Computed values

At the DD-PBE0 on HSE06 geometries level, the B$_{Al}$–N$_{i}$ center in wurtzite aluminium nitride (P6$_{3}$mc) (charge +1, spin 1, about Cs symmetry, nucleus: Al with 4 N at 1.84 to 1.89 Å, 2.66 Å from the atom with the most spin, mean of 2 alike) (remark: the ground state is unsure; the isotropic part lacks core polarization) shows a ²⁷Al isotropic hyperfine coupling constant of 25.4 MHz and a ²⁷Al dipolar hyperfine coupling b (A$_{∥}$ = a$_{iso}$ + 2b) of 4.37 MHz. According to DD-PBE0 on HSE06 geometries, the C$_{O}$–Ge$_{Al}$ center in alpha-aluminium oxide (charge 0, spin 1/2, about C1 symmetry, nucleus: Al with 5 O at 1.88 to 2.03 Å and 1 C at 1.91 Å, 1.91 Å from the atom with the most spin) (remark: the isotropic part lacks core polarization) has a ²⁷Al isotropic hyperfine coupling constant of -24.6 MHz and a ²⁷Al dipolar hyperfine coupling b (A$_{∥}$ = a$_{iso}$ + 2b) of 2.26 MHz.